Computed values

| formula | symmetry | system | observed | method | remark | result |
|---|---|---|---|---|---|---|
| monoclinic Sn₅Cu₆ | - | neutral vacancy on the Cu sublattice (V_Cu), site 4e at 0 0.16 0.25, Cu-rich | - | DFT (r2SCAN) | - | defect formation enthalpy ΔH_f 0.0 eV |
| CuBa₂Si₂O₇ | P4̄2₁m | (201) slab, terminated by O (out of SiO), with half a layer of O, half a layer of O, SiO, Si (out of SiO) and 2 Ba beneath, from the bulk band edges | - | DFT (r2SCAN) | - | IP 6.4 eV |
| Tl₂PbSe₂O₈ | R3̄m | (112̄0) slab, terminated by 2 O, with Tl₂PbSe₂O₄ beneath | - | r²SCAN+rVV10 | - | average surface stress (f_xx + f_yy)/2 (positive in tension) 0.5 N/m |
| tetragonal CrSrO₃ | - | neutral vacancy on the O sublattice (V_O), site 1c at 0.5 0.5 0, O-rich | - | r²SCAN+U | Another defect let the crystal relax to a form that is 9 meV per atom lower, so the crystal may be unstable, though in a metal so small a gain may come from the sampling of k-points | defect formation enthalpy ΔH_f 1.4 eV |
| AuAgBa₄O₆ | Cmcm | La at the Ba position (La_Ba), site 8g at 0.15 0.93 0.25 | - | hybrid DFT (HSE06) | - | transition level ε(+1/-1) measured from the VBM 2.07 eV; transition level ε(+1/-1) measured down from the CBM 0.99 eV |
| MgSrF₄ | Cmcm | (001) slab, terminated by half a layer of F, with SrMgF beneath, from the bulk band edges | - | DFT (r2SCAN) | - | electron affinity 1.1 eV |
| MgCr₃S₆O₂₄ | R3 | (0001) slab, Cr-terminated, with 3 O, 3 O, 3 S, 3 O and 3 O beneath | - | DFT (r2SCAN) | - | vacuum work function 7.7 eV |
| monoclinic BaBiO3 | C2/m | (001) surface, ending in half a plane of Bi over 2 O | - | DFT (r2SCAN) | - | γ_surf 0.7 J m⁻² |
| Mo₃V₃Sb₂ | R32 | (112̄0) slab, terminated by 2 Sb, with 2 Mo beneath | - | DFT (r2SCAN) | - | vacuum work function 4.6 eV |
| ZrHfO₄ | P2₁ | N at the O position (N_O), site 2a at 0.43 0.14 0.37 | - | hybrid DFT (HSE06) | further charges may be stable | ZPL of the conduction-band-to-defect transition (initial charge state 0) 3.56 eV; relaxation energy for electron capture in charge state 0 1.33 eV; mean phonon energy E_ph for capture of an electron by the 0 charge state 54 meV; lower limit on the Huang–Rhys factor for electron capture by a center of charge 0 24.5; classical NMP barrier (e⁻ capture, initial charge state 0) 0.93 eV; emission peak energy for radiative electron capture in charge state 0 2.22 eV |
| Fe₀.₂₅Sc₀.₇₅F₃ | R3̄c | random solid solution | - | r²SCAN+U | - | mean abs. μ_spin in Fe spheres 4.11 μB |
| Zr₂CaTeO₈ | Cmmm | Sb at the Te position (Sb_Te) | - | hybrid DFT (HSE06) | further charges may be stable | transition level ε(0/-1) measured from the VBM 0.65 eV; transition level ε(0/-1) measured down from the CBM 3.29 eV |
| AlGaZnO₄ | Imma | In at the Zn position (In_Zn), in the growth that favours it most | - | r²SCAN with HSE06 band edges | further charges may be stable | defect formation energy ΔH_D,q (q = +1, E_F = E_V) -2.94 eV; defect formation energy ΔH_D,q (q = -1, E_F = E_V) 7.74 eV |
| TaNbON (Ta fraction 0.75) | P2₁/c | random solid solution | - | hybrid DFT (HSE06) | - | gap from the valence-band maximum to the Γ-point conduction-band edge 3.18 eV |
| Mo5Ge3 | I4/mcm | dilute As solute | - | DFT (r2SCAN) | it replaces Ge | heat of solution ΔH_sol at the solubility limit 0.65 eV; ΔV -0.2 Å³ per solute atom |
| majindeite (Mo₃Mg₂O₈) | - | interstitial H atom (Hᵢ) | - | r²SCAN with HSE06 band edges | - | zero-phonon transition energy for hole capture by the q = 0 defect 1.73 eV; E_rel (h⁺ capture at q = 0) 0.49 eV; avg. phonon energy (h⁺ capture at q = 0) 78 meV; lower bound on the HR factor for hole capture at charge 0 6.3; classical NMP hole-capture barrier (initial charge state 0) 0.79 eV; PL peak position for radiative hole capture by the 0 charge state 1.24 eV |
| VOF₃ | P2₁/c | vacancy on the F sublattice (v_F), site 4e at 0.41 0.61 0.81, in equilibrium with the phases into which the crystal would decompose | - | r²SCAN+rVV10 with HSE06 band edges | further charges may be stable | E_form (E_F at midgap) 0.90 eV |
| BaAu2P4 | Fddd | Ba vacancy, in the growth that favours it most | - | r²SCAN with HSE06 band edges | further charges may be stable | defect formation energy ΔH_D,q (q = -2, E_F = E_V) 1.75 eV |
| alpha-Al₂O₃ | R3̄c | Mg at the Al position complexed with a vacancy on the Al sublattice (Mg_Al–V_Al) | - | hybrid DFT (HSE06) | Mg_Al–v_Al(-4) may not be converged; Mg_Al–v_Al can rearrange into a lower defect | total magnetization for charge state q = -4 0 μB |
| Ge₄As₂Te₇ | R3̄m | - | density = 6.3 g/cm³ (trigonal, X-ray density) | r²SCAN+rVV10 | - | energy above the convex hull 38 meV atom⁻¹; cohesive energy 3.08 eV/atom; D_calc 6.30 g/cm3; energy of formation including the spin-orbit interaction -0.002 eV/atom |
| HfMgN₂ | I4₁/amd | Al at the Mg position (Al_Mg) | - | r²SCAN with HSE06 band edges | - | transition level ε(+1/0) measured from the VBM 1.78 eV; transition level ε(+1/0) measured down from the CBM 0.00 eV |
| MoGe2 | Pnma | dilute Sb solute | - | DFT (r2SCAN) | it replaces Ge | heat of solution ΔH_sol at the solubility limit 0.37 eV; ΔV 6.8 Å³ per solute atom |
| CdCsP₃O₉ | Pnma | Li at the Cd position (Li_Cd) | - | r²SCAN with HSE06 band edges | further charges may be stable | transition level ε(0/-1) measured from the VBM 1.95 eV; transition level ε(0/-1) measured down from the CBM 4.47 eV |
| K$_2$TiO$_3$ | No. 63 | Tm-for-K substitution | - | r²SCAN with HSE06 band edges | further charges may be stable | zero-phonon transition energy for hole capture by the q = +1 defect 4.36 eV; E_rel (h⁺ capture at q = +1) 0.99 eV; avg. phonon energy (h⁺ capture at q = +1) 55 meV; classical NMP hole-capture barrier (initial charge state +1) 2.88 eV; PL peak position for radiative hole capture by the +1 charge state 3.37 eV; spectral width of the emission at room temperature (h⁺ capture, initial q = +1) 0.62 eV |
| SO₃ | P2₁/c | - | - | r²SCAN+rVV10 | - | nearest-neighbour S–O distance 1.41 angstrom |
| RuSr₃LiO₆ | R3̄c | (112̄0) slab, terminated by 2 Sr, with 2 O beneath, from the bulk band edges | - | DFT (r2SCAN) | - | electron affinity 1.6 eV |
| BaGa(BO3)F2 | P63/m | (10-10) surface, ending in half a plane of Ba over O, from the bulk band edges | - | hybrid DFT (HSE06) | - | IP 7.3 eV |
| Ga₅FeHf | P4/mmm | (100) slab, terminated by 3 Ga, with HfFeGa₂ beneath | - | DFT (r2SCAN) | - | vacuum work function 4.7 eV |
| Ga₂AuCuO₄ | P6̄m2 | vacancy on the Cu sublattice (V_Cu) | - | r²SCAN with HSE06 band edges | - | transition level ε(0/-1) measured from the VBM 0.06 eV; transition level ε(0/-1) measured down from the CBM 1.43 eV |
| Sr2Sb2O2Se3 | C2/m | Te on Sb's site | - | r²SCAN with HSE06 band edges | further charges may be stable; By its imaginary polar vibration the perfect crystal would distort at 0 K, and these numbers are for the undistorted form | ZPL of the conduction-band-to-defect transition (initial charge state +1) 0.64 eV; relaxation energy for electron capture in charge state +1 0.51 eV; mean phonon energy E_ph for capture of an electron by the +1 charge state 12 meV; lower limit on the Huang–Rhys factor for electron capture by a center of charge +1 44.1; classical NMP barrier (e⁻ capture, initial charge state +1) 0.01 eV |
| Ca₂AtCl₃ | C2/m | - | - | r²SCAN+rVV10 | - | formation energy per atom -2.5 eV/atom |
| TiCu₄Se₄ | I4̄2m | (101) slab, terminated by half a layer of Cu, with Se, Cu, Se and CuTi beneath | - | DFT (r2SCAN) | - | average surface energy 0.54 J m⁻²; offset of the empty surface band minimum below the bulk CBM 0.11 eV; mean surface stress (f_xx + f_yy)/2 (tension positive) -0.7 N/m |